Calculated properties

Within rev-vdW-DF2, surface decomposition of SiFI* to SiI* + F* on the Si termination of NiSi₂(111) (remark: not checked against measurements) is found to have a ΔE_rxn (species adsorbed separately) of -0.34 eV.
Within r2SCAN+rVV10, antipolar Pbca-ZrO₂ with 6.25% of the host cations replaced by silicon (clamped to the polar phase's (001) plane at +1% biaxial strain, in its own lowest orientation, one quasi-random Zr30Si2O64 cell) is found to have a volume per cation of 33.89 Å3 and an average in-plane stress (positive = tensile, negative = compressive) of 5.0 GPa.
Within HSE06 hybrid DFT, vacant O site near the boundary between non-crystalline Al₂O₃ and non-crystalline In₃GaZn₂O₈ (5.2 Å into the amorphous In3GaZn2O8 from interface 2, at a site bonded to 2 In + 2 Zn) (remark: one site in one model; one charge is only metastable; the glass itself may hold the carrier; a lower structure may be missing; this method missed its lab check; includes rebonding) is found to have a 1D configuration coordinate offset ΔQ, charge states +2/0 of 17.7 amu^½ Å.
The O–H complex (Oᵢ–Hᵢ) in 4H-SiC (4H polytype, charge -1, Cs symmetry, local vibrational mode: the 4th highest of 4, an asymmetric C-O-Si stretch) was studied in r2SCAN meta-GGA (remark: the structure may be metastable in r2SCAN), where its harmonic wavenumber shift Δν on substituting ¹⁸O for ¹⁶O at the defect's oxygen site equals -42.1 cm-1 and its ¹²C→¹³C isotope shift of the harmonic frequency for one C atom 1.41 Å from the defect's O equals -15.2 cm-1.
Within PBEsol + Boltzmann transport with a constant mean free path, AuCd₃ in P6₃cm (r2SCAN structure) (remark: the same calculation in r2SCAN missed its lab check) is found to have a 1/(e·abs(mean R_H)) at 295 K of 5.84 ×10²² cm⁻³ and a carrier Hall mobility normalised to a mean free path of 1 nm at 295 K of 0.682 cm²/(V s).
Within r2SCAN+rVV10, a free-standing cubic (P4̄3m) HfO₂(111) slab with 5 cation layers (with 1 HF taken up on each face per 44 Å² cell) (remark: not checked against measurements; the film left that phase as it relaxed, and what it became depends on the search) is found to have an average net cation charge from Bader analysis in cation layer 1 from the surface, mean of both surfaces of 2.67 e, an average net cation charge from Bader analysis in cation layer 2 from the surface, mean of both surfaces of 2.68 e and an average net cation charge from Bader analysis in cation layer 3 from the surface, mean of both surfaces of 2.68 e.
Within rev-vdW-DF2 on r2SCAN+rVV10 geometries, the reaction Si-N + HF → Si-F + H-N of one molecule with one Si-N bond in amorphous Si4O5N2 (at one 1.62 Å bond picked for a low transition state, with the attacked Si bonded to 3 N and 1 O, and the leaving N to 2 Si at an angle of 142° to the bond) (remark: not checked against measurements; a learned potential made the glass) is found to have a relative energy ΔE of the reactant complex (free gas + empty glass = 0) of -0.48 eV.
Within LAK on r2SCAN geometries, an O atom (bonded to 3 In and 1 Zn; 3.07 Å from the defect) at an O vacancy holding one H (charge +1; as H on metal; the missing O was bonded to 4 In; nearest metals In at 2.0 Å, In at 2.3 Å, In at 2.6 Å, In at 2.7 Å and Ga at 3.4 Å) in amorphous InGaZnO_x (In/Ga/Zn molar ratio 10/1/1) (remark: such values missed their lab check; a learned potential made the glass) is found to have a nuclear quadrupole coupling constant C_Q of ¹⁷O of 3.44 MHz.
Within binary-encounter-Bethe (BEB) theory on Hartree-Fock orbitals with an ωB97M-V threshold, gaseous NbOBr2 (name: dibromooxoniobium) (remark: not checked against measurements; Hartree-Fock's electronic state may differ from DFT's) is found to have a total electron ionization cross section at 70 eV of 12.6 Å², a total electron ionization cross section at 100 eV of 12.1 Å², a total electron ionization cross section at 200 eV of 9.54 Å², a total electron ionization cross section at 500 eV of 5.57 Å² and a total electron ionization cross section at 1000 eV of 3.37 Å².
Within transition-state theory on rev-vdW-DF2//r2SCAN+rVV10, the reaction [C4H10O3Si]H* + MoCl5 → [C4H10O3Si]MoCl4* + HCl at a full inhibitor layer of butyltrihydroxysilane (bound by Si(nBu)(OH)3 + OH* → SiC4H11O3* + H2O; 3.6 per nm²), less one molecule per cell, on a-Al₂O₃ with a surface OH coverage of 7.2 per nm² (1.11 nm² cell, gas at 10 Pa) (remark: not checked against measurements; one patch of a glass that a learned potential made; the reference layer relaxed to a lower form; the slab has a lower form; with estimated vibrations) is found to have a lg(r_net / s⁻¹) per site, competing pathways excluded, T = 250 °C of 2.2, a lg(r_net / s⁻¹) per site, competing pathways excluded, T = 400 °C of 1.7 and a lg(r_net / s⁻¹) per site, competing pathways excluded, T = 550 °C of 1.4.
Within HSE06 hybrid DFT, BaMgGe in P4/nmm (r2SCAN structure) (remark: its Fermi surface is small, so slight doping could change this greatly) is found to have a ballistic conductance per unit area across the (001) plane of 0.0266 ×10¹⁵ S/m², a ballistic conductance per unit area across the (100) plane of 0.0471 ×10¹⁵ S/m², a ballistic conductance per unit area across the (110) plane of 0.0449 ×10¹⁵ S/m², a ballistic conductance per unit area across the (101) plane of 0.0423 ×10¹⁵ S/m² and a ballistic conductance per unit area across the (111) plane of 0.0432 ×10¹⁵ S/m².
W(NtBu)2(NMe2)2 adsorbed on a free monolayer of MoS2 (coverage 0.72 per nm², intact) was studied in r2SCAN+rVV10, where its net atoms-in-molecules (Bader) charge on the adsorbate equals 0.02 e and its shift in the local vacuum level above the surface upon adsorption equals -0.23 eV.
Within LAK on r2SCAN geometries, an O atom (bonded to 2 In and 1 Ga at 1.83 to 2.14 Å) in low-density amorphous structure of InGaZnO₄ at 5.53 grams per cubic centimetre (defect-free, quenched sample 5) (remark: such values missed their lab check; a learned potential made the glass) is found to have a nuclear quadrupole coupling constant C_Q of ¹⁷O of 3.49 MHz.
Within harmonic transition-state theory on RPBE//rev-vdW-DF2, the reaction Rh(MeCp)(chd)* + O* → Rh(cyclo[CH2CHCHCHCHCH])(MeCp)* + OH* on Rh(211) (chd: 1,3-cyclohexadiene) (remark: a bond is so stretched that an adsorbate may be little more than its pieces) is found to have a 300 °C reverse rate constant per site at unit coverages, log10(k/s⁻¹) of -12.9.
Within HSE06 hybrid DFT, a Fe-on-Si substitution (FeSi) in beta-Si₃N₄ in P6₃/m (charge -2, spin 2, about Cs symmetry, nucleus: Si with 4 N at 1.66 to 1.76 Å, 3.14 Å from the atom with the most spin, mean of 2 alike) (remark: the isotropic part lacks core polarization) is found to have a ²⁹Si principal hyperfine coupling constant (smallest in magnitude) of -2.84 MHz, a ²⁹Si hyperfine parameter A_2 (principal values ordered by magnitude) of -3.45 MHz and a ²⁹Si A-tensor eigenvalue of greatest magnitude of -4.60 MHz.
polar orthorhombic (Pca21) HfO2 with Si on 6.25% of the cation sites ((001) film at -2% biaxial strain, one quasi-random Hf30Si2O64 cell, uniform polarization reversal with oxygen crossing the cation planes, through Pbcm) was studied in DFT-LDA (remark: not checked against measurements), where its polarization switching barrier equals 146.9 meV per formula unit, its end-point energy difference of the switching path (final minus initial) at fixed dopant arrangement equals 0.5 meV per formula unit and its spontaneous polarization P_s (half the switched charge along c) equals 75.7 μC/cm².
the gas-phase reaction Si(CH3)3(N(CH3)2) + Si(OH)(CH3)(OSiH3)2 → Si(CH3)(OSiH3)2(OSi(CH3)3) + HN(CH3)2 (second reactant: a molecular model of a silanol beside a methyl; surface modeled: a low-k organosilicate) was studied in PW6B95-D3(BJ)//ωB97X-D3(BJ) (remark: not checked against measurements), where its ΔH_rxn at 298 K equals -82.1 kJ/mol.
NaCl-type AlN with 33.3% Ca and 16.7% Ta substitution on the cation sublattice (stress-free, one quasi-random Al24Ca16Ta8N48 cell) was studied in r2SCAN+rVV10, where its effective number of nearest neighbors of Al equals 4.5, its mean bond length around Al equals 1.998 Å, its effective number of nearest neighbors of Ta equals 5.0, its mean bond length around Ta equals 2.062 Å, its effective number of nearest neighbors of Ca equals 5.5 and its mean bond length around Ca equals 2.384 Å.
a free-standing (01-12) film of 8 cation layers cut from α (corundum, R-3c) Ga2O3 (indexed on a 5.0 × 5.0 × 13.4 Å cell, with 1 HF taken up on each face per 27 Å² cell) was studied in one-shot HSE06 on r2SCAN+rVV10 orbitals and geometries (remark: not checked against measurements; sensitive to the arrangement of H; the k-mesh can miss a band edge), where its χ (bulk CBM, two-surface average) equals 4.81 eV.
A surface Ru atom (bonded to 9 Ru, and to As of the adsorbate; 1.2 Å below the adsorbate-free surface's top heavy atom) beside intact adsorbed AsH3 on Ru(0001), with a quarter layer of O in hcp hollows (2×2) (coverage 0.99 per nm²) was studied in r2SCAN+rVV10 (remark: at best metastable, as a reacted form is lower), where its smallest bonded Ru–Ru distance equals 2.59 Å, its max. Ru-Ru bond distance equals 2.71 Å and its surface–adsorbate Ru–As bond length equals 2.44 Å.
Within HSE06 hybrid DFT, interstitial Fe in HfZrO4 in P-1 (an ordered alloy, with the pure elements as reservoirs) (remark: a lower state may be missing; a hybrid suits this metal reservoir poorly; not checked against measurements) is found to have an E_form at the VBM (q = 0) of 3.86 eV and an E_form at the VBM (q = -1) of 8.84 eV.
The etch step *PtF3 + *F → PtF4(g) (the Pt is an adatom, and takes F from the terrace) on (111) surface of platinum carrying 8.4 F per nm² on the terrace (1.07 nm² cell) was studied in RPBE//r2SCAN+rVV10 (remark: not checked against measurements; a higher saddle may lie on the way), where its reverse reaction barrier with the products still adsorbed equals 0.81 eV.
Within PBE0-D3(BJ)/SMD//B3LYP-D4, F⁻-induced Si–O bond scission in the SiO₂ model cluster Si(OSiH₃)₂Cl-OSiH₃ in water (3 further explicit waters, etchant at 1 mol/L, associative path) (remark: this method missed its lab check; a lower path may exist) is found to have an activation free energy at 25 °C (largest rise from the reactants or any earlier minimum) of 93.3 kJ/mol and a common logarithm of the transition-state theory (TST) rate per bond per second in 1 molar etchant at 25 °C of -3.6.
the fragmentation of surface-bound Al(CH₃CH(CH₂)CH₃)(acac) into Al(CH₃CH(CH₂)CH₃) and acetylacetonate adsorbates on NiAl(110) terminated by aluminum and nickel (acac: acetylacetonate) was studied in harmonic transition-state theory on optB88-vdW//rev-vdW-DF2 (remark: the same calculation in rev-vdW-DF2 missed its lab check on barriers; DFT didn't follow the whole path), where its base-10 logarithm of the forward reaction rate constant in s⁻¹ at 200 °C equals 1.2, its base-10 logarithm of the forward reaction rate constant in s⁻¹ at 300 °C equals 3.1, its base-10 logarithm of the forward reaction rate constant in s⁻¹ at 400 °C equals 4.5 and its 300 °C reverse rate constant per site at unit coverages, log10(k/s⁻¹) equals 11.0.